formula & symmetry & case & method & remark & ³¹P HFC A_xx (principal value of smallest magnitude) [MHz] & ³¹P A-tensor principal component of second-largest magnitude [MHz] & largest-magnitude eigenvalue of A(³¹P) [MHz] \\
\hline
zinc blende indium phosphide & No. 216 & In antisite on the P site (InP), charge +3, spin 1/2, about Cs symmetry, nucleus: P with 4 In at 2.56 to 2.60 Å, 3.31 Å from the atom with the most spin, mean of 2 alike & hybrid DFT (HSE06) & this charge is never the stable one; the isotropic part lacks core polarization & 85.7 & 87.6 & 165 \\
3C-gallium phosphide & - & complex formed by Ga-site Cd and Ga-site Cd (CdGa–CdGa), charge -1, spin 1/2, about C2v symmetry, nucleus: P with 3 Ga at 2.33 to 2.35 Å and 1 Cd at 2.53 Å, 3.92 Å from the atom with the most spin, mean of 2 alike & hybrid DFT (HSE06) & the isotropic part lacks core polarization & 27.4 & 28.7 & 173 \\